Relaxed structures from a DFT study of an ordered monolayer of the phosphonic acid C2H7O3P (R-PO(OH)2 → RPO3H* + ½ H2, R = ethyl) on bare Au(111)

They can include metastable forms, forms that only their symmetry keeps from distorting, and reference structures, such as a clean host or a free molecule. Many lattices were held, and may come from another functional. Learned potentials proposed many of the starting structures, and made any amorphous part.

A slab (12 Au, 2 C, 6 H, 3 O and 1 P atoms), relaxed in rev-vdW-DF2 with the first 6 atoms held:
24
Lattice="0 5.0219 0 -4.3491 -2.5109 0 0 0 30" pbc="T T F"
Au -1.45 -0.837 1
Au -2.899 1.674 1
Au 0 1.674 1
Au -2.899 -1.674 3.367
Au -1.45 0.837 3.367
Au 0 3.348 3.367
Au -4.342 -2.506 5.762
Au -2.909 0.008 5.755
Au -1.456 2.495 5.772
Au -1.466 -0.831 8.105
Au -0.02 1.657 8.116
Au -2.908 1.674 8.164
O -4.093 -0.783 10.305
O -3.079 1.614 10.493
H -1.941 3.018 10.833
O -1.223 3.717 10.901
P -4.082 0.578 10.997
H -0.467 0.865 12.742
H -2.739 -0.131 12.793
C -3.768 0.261 12.751
H -3.781 1.226 13.284
C -0.424 1.782 13.349
H -1.437 2.213 13.372
H -0.145 1.517 14.38

A slab (12 Au, 2 C, 6 H, 3 O and 1 P atoms), relaxed in rev-vdW-DF2 with the first 6 atoms held:
24
Lattice="0 5.0219 0 -4.3491 -2.5109 0 0 0 30" pbc="T T F"
Au -1.45 -0.837 1
Au -2.899 1.674 1
Au 0 1.674 1
Au -2.899 -1.674 3.367
Au -1.45 0.837 3.367
Au 0 3.348 3.367
Au -4.342 -2.502 5.75
Au -2.909 0.014 5.755
Au -1.451 2.5 5.764
Au -1.447 -0.82 8.092
Au -2.898 1.664 8.131
Au -0.01 1.682 8.126
O -4.147 -0.839 10.416
O -3.126 1.779 10.366
H -0.927 3.103 10.762
O -1.644 3.805 10.815
P -3.135 3.179 10.969
C -3.431 3.041 12.75
H -0.04 -0.008 12.851
H -4.294 -0.008 13.076
H -2.643 2.388 13.162
H -2.536 -0.069 13.309
C -3.472 -0.628 13.463
H -3.619 -0.762 14.547

A slab (12 Au, 2 C, 6 H, 3 O and 1 P atoms), relaxed in rev-vdW-DF2 with the first 6 atoms held:
24
Lattice="0 5.0219 0 -4.3491 -2.5109 0 0 0 30" pbc="T T F"
Au -1.45 -0.837 1
Au -2.899 1.674 1
Au 0 1.674 1
Au -2.899 -1.674 3.367
Au -1.45 0.837 3.367
Au 0 3.348 3.367
Au -1.437 2.511 5.749
Au -2.896 -0.017 5.755
Au -0.01 0.007 5.767
Au -4.327 -0.869 8.135
Au -2.895 1.655 8.092
Au -1.436 4.17 8.129
O -4.292 -0.599 10.365
O -1.536 3.979 10.419
H -2.177 0.645 10.769
O -2.428 1.616 10.825
P -1.154 2.609 10.981
H -4.235 2.239 12.569
C -0.863 2.81 12.774
H -4.33 -0.319 13.01
H -1.583 -0.18 13.091
C -0.65 4.267 13.196
H -1.72 2.367 13.307
H -0.335 4.319 14.25

A slab (28 Au, 4 C, 12 H, 6 O and 2 P atoms), relaxed in rev-vdW-DF2 with the first 14 atoms held:
52
Lattice="-2.8994 10.0437 0 -4.3491 -2.5109 0 0 0 30" pbc="T T F"
Au -4.349 -0.837 1
Au -1.45 -0.837 1
Au -2.899 1.674 1
Au -4.349 4.185 1
Au -1.45 4.185 1
Au -5.799 6.696 1
Au -2.899 6.696 1
Au -2.899 -1.674 3.367
Au -4.349 0.837 3.367
Au -1.45 0.837 3.367
Au -5.799 3.348 3.367
Au -2.899 3.348 3.367
Au -4.349 5.859 3.367
Au -2.899 8.37 3.367
Au -4.34 -2.474 5.712
Au -2.902 0.045 5.716
Au -4.331 7.552 5.729
Au -4.346 2.561 5.802
Au -1.462 2.565 5.769
Au -5.782 5.038 5.782
Au -2.883 5.059 5.816
Au -4.304 -0.804 8.091
Au -1.416 -0.76 8.087
Au -2.829 1.761 8.118
Au -5.802 6.816 8.115
Au -4.368 4.297 8.2
Au -1.435 4.277 8.171
Au -2.912 6.823 8.176
O -3.107 0.726 10.119
O -1.257 3.933 10.343
O -4.198 4.546 10.538
O -3.389 7.026 10.53
H -6.526 5.72 10.849
O -5.844 6.464 10.874
P -4.275 1.127 11.052
P -4.326 5.963 11.112
H -3.904 3.24 11.418
H -0.534 1.437 11.615
O -3.849 2.37 11.947
H -2.429 -0.907 12.225
C -4.498 -0.231 12.218
H -1.909 5.972 12.792
C -3.206 -0.612 12.948
H -0.954 2.566 12.915
C -4.093 5.915 12.906
H -2.574 4.354 13.056
H -4.89 5.279 13.328
C -2.703 5.415 13.311
H -4.275 6.943 13.261
H -2.823 0.229 13.546
H -3.389 -1.461 13.625
H -2.555 5.528 14.396

A slab (28 Au, 4 C, 12 H, 6 O and 2 P atoms), relaxed in rev-vdW-DF2 with the first 14 atoms held:
52
Lattice="-2.8994 10.0437 0 -4.3491 -2.5109 0 0 0 30" pbc="T T F"
Au -4.349 -0.837 1
Au -1.45 -0.837 1
Au -2.899 1.674 1
Au -4.349 4.185 1
Au -1.45 4.185 1
Au -5.799 6.696 1
Au -2.899 6.696 1
Au -2.899 -1.674 3.367
Au -4.349 0.837 3.367
Au -1.45 0.837 3.367
Au -5.799 3.348 3.367
Au -2.899 3.348 3.367
Au -4.349 5.859 3.367
Au -2.899 8.37 3.367
Au -2.889 0.02 5.732
Au -0.007 0.017 5.744
Au -1.458 2.553 5.73
Au -4.358 2.546 5.771
Au -5.786 5.046 5.772
Au -2.892 5.067 5.795
Au -4.334 7.553 5.762
Au -4.351 -0.787 8.114
Au -1.463 -0.747 8.122
Au -2.891 1.702 8.117
Au -4.353 4.22 8.135
Au -5.815 6.776 8.112
Au -1.426 4.18 8.159
Au -2.882 6.741 8.16
O -1.573 -0.907 10.323
O -4.152 4.398 10.408
O -2.783 7.122 10.399
O -1.59 3.85 10.514
H -4.95 5.828 10.769
H -4.312 1.831 10.891
O -5.271 6.784 10.857
O -3.333 2.056 10.96
P -4.03 7.816 10.954
P -2.999 3.625 11.066
C -3.794 8.174 12.715
H -2.176 -0.11 12.799
C -2.982 4.044 12.825
H -2.852 8.744 12.776
H -2.676 5.103 12.874
H -5.13 4.377 13.027
H -3.016 -1.626 13.194
H -3.641 7.215 13.24
C -2.066 -1.079 13.31
H -2.178 3.449 13.289
H -4.595 2.746 13.505
C -4.325 3.812 13.522
H -1.906 -0.901 14.385
H -4.275 4.13 14.575

A slab (28 Au, 4 C, 12 H, 6 O and 2 P atoms), relaxed in rev-vdW-DF2 with the first 14 atoms held:
52
Lattice="-2.8994 10.0437 0 -4.3491 -2.5109 0 0 0 30" pbc="T T F"
Au -4.349 -0.837 1
Au -1.45 -0.837 1
Au -2.899 1.674 1
Au -4.349 4.185 1
Au -1.45 4.185 1
Au -5.799 6.696 1
Au -2.899 6.696 1
Au -2.899 -1.674 3.367
Au -4.349 0.837 3.367
Au -1.45 0.837 3.367
Au -5.799 3.348 3.367
Au -2.899 3.348 3.367
Au -4.349 5.859 3.367
Au -2.899 8.37 3.367
Au -2.899 0.017 5.748
Au -4.365 2.54 5.737
Au -4.343 -2.48 5.757
Au -1.432 2.526 5.752
Au -5.802 5.036 5.769
Au -2.925 5.043 5.774
Au -4.337 7.562 5.767
Au -1.42 -0.774 8.079
Au -4.375 -0.75 8.145
Au -2.929 1.753 8.108
Au -1.468 4.213 8.138
Au -5.792 6.707 8.125
Au -4.37 4.195 8.197
Au -2.91 6.709 8.154
O -4.097 -0.765 10.346
O -1.5 -0.502 10.252
O -2.872 6.771 10.493
O -4.661 3.802 10.64
H -4.47 7.043 10.799
O -5.451 7.298 10.85
P -2.729 -1.143 10.907
H -2.955 4.167 10.913
O -1.98 4.413 10.934
P -6.066 3.48 11.143
H -2.009 1.389 12.237
H -3.781 1.234 12.312
C -2.718 -0.638 12.645
C -2.838 0.888 12.763
H -2.412 8.349 12.822
C -6.15 3.745 12.935
H -3.555 -1.155 13.145
H -1.779 -1.008 13.092
H -5.027 5.612 13.05
C -6.012 5.216 13.335
H -2.767 5.84 13.27
H -5.359 3.123 13.387
H -2.82 1.196 13.821
H -6.132 5.334 14.423

A slab (28 Au, 4 C, 12 H, 6 O and 2 P atoms), relaxed in rev-vdW-DF2 with the first 14 atoms held:
52
Lattice="-7.2484 2.5109 0 -5.7987 -5.0219 0 0 0 30" pbc="T T F"
Au -8.698 -3.348 1
Au -5.799 -3.348 1
Au -10.148 -0.837 1
Au -7.248 -0.837 1
Au -4.349 -0.837 1
Au -1.45 -0.837 1
Au -5.799 1.674 1
Au -7.248 -4.185 3.367
Au -11.598 -1.674 3.367
Au -8.698 -1.674 3.367
Au -5.799 -1.674 3.367
Au -2.899 -1.674 3.367
Au -7.248 0.837 3.367
Au -4.349 0.837 3.367
Au -10.124 -2.533 5.75
Au -7.214 -2.545 5.744
Au -8.693 -0.042 5.747
Au -5.779 -0.03 5.739
Au -2.894 -0.034 5.727
Au -4.327 -2.556 5.794
Au -7.23 2.503 5.75
Au -8.633 -3.418 8.107
Au -7.226 -0.886 8.092
Au -4.266 -0.88 8.115
Au -1.41 -0.888 8.108
Au -5.775 1.624 8.063
Au -5.778 -3.402 8.186
Au -10.074 -0.889 8.182
O -5.9 -3.016 10.438
O -10.051 -1.244 10.426
O -5.863 1.73 10.362
O -4.268 -0.979 10.481
O -6.803 -0.646 10.613
H -6.487 0.334 10.597
O -9.163 -3.591 10.804
H -3.662 0.451 10.759
P -10.422 -2.606 10.983
P -5.573 -1.634 10.972
H -5.629 -4.612 12.531
C -10.736 -2.47 12.777
C -5.555 -1.674 12.784
H -7.284 -2.995 12.971
H -6.691 1.261 12.996
H -4.771 -2.39 13.079
H -10.4 -1.462 13.071
H -7.667 -1.27 13.131
H -5.222 -0.679 13.126
C -12.205 -2.709 13.152
H -10.07 -3.185 13.288
C -6.92 -2.04 13.378
H -12.375 -2.466 14.213
H -6.855 -2.124 14.474

A slab (16 Au, 2 C, 6 H, 3 O and 1 P atoms), relaxed in rev-vdW-DF2 with the first 8 atoms held:
28
Lattice="-2.8994 5.0219 0 -4.3491 -2.5109 0 0 0 30" pbc="T T F"
Au -4.349 -0.837 1
Au -1.45 -0.837 1
Au -5.799 1.674 1
Au -2.899 1.674 1
Au -2.899 -1.674 3.367
Au -4.349 0.837 3.367
Au -1.45 0.837 3.367
Au -2.899 3.348 3.367
Au -2.898 0.013 5.726
Au -7.235 2.517 5.741
Au -4.352 2.504 5.764
Au -1.47 2.527 5.779
Au -4.326 -0.805 8.099
Au -1.433 -0.796 8.099
Au -2.853 1.7 8.128
Au -5.803 1.737 8.163
O -3.148 1.237 10.296
O -5.695 1.833 10.485
H -2.956 3.756 11.002
P -4.268 1.954 11.057
O -3.916 3.515 11.177
H -5.384 -0.569 12.093
H -3.619 -0.746 12.155
C -4.482 -0.283 12.658
C -4.311 1.243 12.72
H -3.371 1.519 13.225
H -5.138 1.73 13.266
H -4.563 -0.703 13.673

A slab (16 Au, 2 C, 6 H, 3 O and 1 P atoms), relaxed in rev-vdW-DF2 with the first 8 atoms held:
28
Lattice="-2.8994 5.0219 0 -4.3491 -2.5109 0 0 0 30" pbc="T T F"
Au -4.349 -0.837 1
Au -1.45 -0.837 1
Au -5.799 1.674 1
Au -2.899 1.674 1
Au -2.899 -1.674 3.367
Au -4.349 0.837 3.367
Au -1.45 0.837 3.367
Au -2.899 3.348 3.367
Au -5.794 0.011 5.729
Au -2.886 0.004 5.741
Au -4.367 2.525 5.778
Au -2.899 5.015 5.762
Au -4.327 -0.797 8.102
Au -5.747 1.694 8.132
Au -2.871 1.703 8.103
Au -1.446 -0.781 8.154
O -6.046 1.305 10.319
O -1.337 -0.593 10.494
H -2.934 -1.14 10.905
O -3.91 -1.367 11.01
P -2.805 4.596 11.031
H -3.161 3.015 12.74
C -2.806 4.058 12.759
H -5.04 1.049 12.869
H -0.664 -0.363 13.291
C -5.78 1.645 13.425
H -5.432 2.688 13.461
H -5.826 1.27 14.458
